formula; functional; remark; result
AlAs0.3125P0.5625Sb0.125/AlAs0.3125P0.6875 heterojunction on a (001) AlAs0.3125P0.6875 substrate; HSE06+SOC; -; "electron barrier from AlAs0.3125P0.5625Sb0.125 into AlAs0.3125P0.6875 0.0318 eV; hole barrier from AlAs0.3125P0.5625Sb0.125 into AlAs0.3125P0.6875 0.459 eV; computed Eg(AlAs0.3125P0.5625Sb0.125) 1.60 eV; computed Eg(AlAs0.3125P0.6875) 2.09 eV"
Ge/Si0.96875Sn0.03125 heterojunction on a (001) Ge substrate; HSE06+SOC; -; "electron barrier from Ge into Si0.96875Sn0.03125 -0.696 eV; hole barrier from Ge into Si0.96875Sn0.03125 0.481 eV; computed Eg(Ge) 0.716 eV; computed Eg(Si0.96875Sn0.03125) 0.500 eV"
In0.625Ga0.375As/In0.375Al0.5Ga0.125As heterojunction on a (110) InP substrate; HSE06+SOC; -; "electron barrier from In0.625Ga0.375As into In0.375Al0.5Ga0.125As 0.504 eV; hole barrier from In0.625Ga0.375As into In0.375Al0.5Ga0.125As 0.273 eV; computed Eg(In0.625Ga0.375As) 0.553 eV; computed Eg(In0.375Al0.5Ga0.125As) 1.33 eV"
β-Al0.25Ga1.75O3/β-Al0.75In0.25GaO3 on β-Al0.25Ga1.75O3(−201); a dielectric-dependent hybrid+SOC; -; "electron barrier from β-Al0.25Ga1.75O3 into β-Al0.75In0.25GaO3 0.337 eV; computed Eg(β-Al0.25Ga1.75O3) 5.31 eV; computed Eg(β-Al0.75In0.25GaO3) 5.57 eV"
In0.875Ga0.125Sb/In0.875Al0.125Sb heterojunction on a (001) In0.875Ga0.125Sb substrate; HSE06+SOC; -; "electron barrier from In0.875Ga0.125Sb into In0.875Al0.125Sb 0.200 eV; hole barrier from In0.875Ga0.125Sb into In0.875Al0.125Sb 0.0527 eV; computed Eg(In0.875Ga0.125Sb) 0.0514 eV; computed Eg(In0.875Al0.125Sb) 0.304 eV"
Ge/Si0.25Ge0.6875Sn0.0625 heterojunction on a (110) Si0.5Ge0.5 substrate; HSE06+SOC; -; "electron barrier from Ge into Si0.25Ge0.6875Sn0.0625 -0.0904 eV; hole barrier from Ge into Si0.25Ge0.6875Sn0.0625 0.0856 eV; computed Eg(Ge) 0.548 eV; computed Eg(Si0.25Ge0.6875Sn0.0625) 0.543 eV"
In0.5Al0.4375Ga0.0625As0.875Sb0.125/In0.5Al0.4375Ga0.0625As0.5Sb0.5 heterojunction on a (001) In0.875Al0.125As substrate; HSE06+SOC; -; "electron barrier from In0.5Al0.4375Ga0.0625As0.875Sb0.125 into In0.5Al0.4375Ga0.0625As0.5Sb0.5 0.306 eV; hole barrier from In0.5Al0.4375Ga0.0625As0.875Sb0.125 into In0.5Al0.4375Ga0.0625As0.5Sb0.5 -0.238 eV; computed Eg(In0.5Al0.4375Ga0.0625As0.875Sb0.125) 0.914 eV; computed Eg(In0.5Al0.4375Ga0.0625As0.5Sb0.5) 0.983 eV"
InAs/InAs0.375P0.625 on InAs0.5P0.5(001); HSE06+SOC; -; "electron barrier from InAs into InAs0.375P0.625 0.293 eV; hole barrier from InAs into InAs0.375P0.625 0.295 eV; computed Eg(InAs) 0.315 eV; computed Eg(InAs0.375P0.625) 0.903 eV"
In0.125Ga0.875Sb/In0.3125Ga0.6875As0.25Sb0.75 on InP0.75Sb0.25(001); HSE06+SOC; -; "electron barrier from In0.125Ga0.875Sb into In0.3125Ga0.6875As0.25Sb0.75 -0.276 eV; hole barrier from In0.125Ga0.875Sb into In0.3125Ga0.6875As0.25Sb0.75 0.0913 eV; computed Eg(In0.125Ga0.875Sb) 0.482 eV; computed Eg(In0.3125Ga0.6875As0.25Sb0.75) 0.298 eV"
PbSnO3/Sr0.5Pb0.5HfO3 on LaInO3(001); a dielectric-dependent hybrid+SOC; this method failed a lab check: barrier for electrons; electron barrier from PbSnO3 into Sr0.5Pb0.5HfO3 1.64 eV
InAs0.25P0.0625Sb0.6875/InAs0.0625P0.1875Sb0.75 heterojunction on a (001) InP0.25Sb0.75 substrate; HSE06+SOC; a layer has next to no gap; "electron barrier from InAs0.25P0.0625Sb0.6875 into InAs0.0625P0.1875Sb0.75 0.118 eV; hole barrier from InAs0.25P0.0625Sb0.6875 into InAs0.0625P0.1875Sb0.75 -0.0129 eV; computed Eg(InAs0.25P0.0625Sb0.6875) 0.0198 eV; computed Eg(InAs0.0625P0.1875Sb0.75) 0.125 eV"
In0.1875Al0.125Ga0.6875As/In0.1875Al0.8125As0.8125P0.1875 heterojunction on a (001) GaAs substrate; HSE06+SOC; -; "electron barrier from In0.1875Al0.125Ga0.6875As into In0.1875Al0.8125As0.8125P0.1875 0.192 eV; hole barrier from In0.1875Al0.125Ga0.6875As into In0.1875Al0.8125As0.8125P0.1875 0.478 eV; computed Eg(In0.1875Al0.125Ga0.6875As) 1.23 eV; computed Eg(In0.1875Al0.8125As0.8125P0.1875) 1.90 eV"
Zn0.0625Mg0.9375S0.625Se0.125Te0.25/InP on InP(110); HSE06+SOC; this method failed a lab check: barrier for electrons; electron barrier from Zn0.0625Mg0.9375S0.625Se0.125Te0.25 into InP -0.820 eV
Ge/Si0.375Ge0.625 on Si(001); HSE06+SOC; -; "electron barrier from Ge into Si0.375Ge0.625 -0.169 eV; hole barrier from Ge into Si0.375Ge0.625 0.406 eV; computed Eg(Ge) 0.455 eV; computed Eg(Si0.375Ge0.625) 0.693 eV"
GaAs/Al0.1875Ga0.8125As0.1875P0.8125 heterojunction on a (001) GaAs substrate; HSE06+SOC; -; "electron barrier from GaAs into Al0.1875Ga0.8125As0.1875P0.8125 0.0723 eV; hole barrier from GaAs into Al0.1875Ga0.8125As0.1875P0.8125 0.331 eV; computed Eg(GaAs) 1.30 eV; computed Eg(Al0.1875Ga0.8125As0.1875P0.8125) 1.71 eV"
GaAs0.375Sb0.625/In0.25Al0.25Ga0.5As0.4375Sb0.5625 heterojunction on a (001) InP substrate; HSE06+SOC; -; "electron barrier from GaAs0.375Sb0.625 into In0.25Al0.25Ga0.5As0.4375Sb0.5625 0.154 eV; hole barrier from GaAs0.375Sb0.625 into In0.25Al0.25Ga0.5As0.4375Sb0.5625 0.0855 eV; computed Eg(GaAs0.375Sb0.625) 0.648 eV; computed Eg(In0.25Al0.25Ga0.5As0.4375Sb0.5625) 0.887 eV"